Calculated properties

With r²SCAN, we obtain for K3Au3H4F2 in Cm, #8 a CBM effective mass of 0.55 m_e.

Calculations on ZrTa3SiGe3Te4 in Cm, #8 with r²SCAN+D3(BJ) yield a ρ of 8.793 g/cm3, a mean nearest-neighbour (NN) spacing of 2.705 Å, a unit-cell parameter a of 7.225 Å, a lattice parameter b of 7.225 Å, a length of lattice vector c of 10.69 Å and a lattice parameter β (conventional cell) of 109.7 °.

With revTPSS, we obtain for CdBe3Se3Te in R3m an average volume per atom of 21 Å³/atom.

Calculations on Ru2CoAl3 in P4/mmm with RPA@r²SCAN (remark: doubtful: it includes the strain energy of another functional's geometry) yield an E_form of -0.6 eV per atom.

Calculations on Ag2HgCl3I in P1 with GGA-PBEsol yield a VRH shear modulus G of 3.78 GPa, a Young's modulus (Voigt–Reuss–Hill average) of 10.43 GPa, a Poisson's ratio (Hill) of 0.381, a longitudinal wave velocity of the polycrystalline aggregate of 1.945 km s⁻¹ and a speed of sound (shear waves, polycrystal) of 0.854 km s⁻¹.

Calculations on Ga2AlBP4 in R3m, #160 ((11-20)-plane biaxial strain: -2.25%) with HSE12s yield a calculated smallest valence-to-conduction band gap at the same k-point of 1.505 eV.

With HSE, we obtain for Mg2SnGeAs4 in I-4 an E_form of -0.4 eV per atom.

Calculations on NbW in Cmm2, #35 with r²SCAN yield an e-ph coupling constant of 0.396 and an electron mean free path at 300 K of 10.31 nm.

Calculations on Au5Ag in P-62m, #189 with r²SCAN yield an average volume per atom of 18 Å³/atom.

Calculations on Mg2ZnO3 in Immm, #71 with rigid-ion Morse (force field) yield an average volume per atom of 9 Å³/atom.

With HISS, we obtain for Sn2SiS2Se4 in P3m1, #156 (under 1 GPa pressure) a calculated bandgap of 1.1 eV.

With r²SCAN, we obtain for strontium zinc oxide (SrZnO2) in R-3m, #166 a unit-cell parameter a of 3.813 Å, a length of lattice vector c of 17.88 Å, a ρ of 4.095 g/cm3, a mean nearest-neighbour (NN) spacing of 1.938 Å, a d_min(Sr–first shell) of 2.525 Å and a distance from strontium to the furthest atom in its first coordination sphere of 2.525 Å.